Simulation summary

Ru at the Σ11 (113) symmetric tilt boundary about [11̄0] in fcc Ir, with 1.17 solute atoms per square nanometre by RPBE (remark: the same calculation in r2SCAN missed its lab check; the solute's site lies off the boundary plane) → segregation energy from its most stable site in bulk Ir (negative if bound) (most stable site) -0.01 eV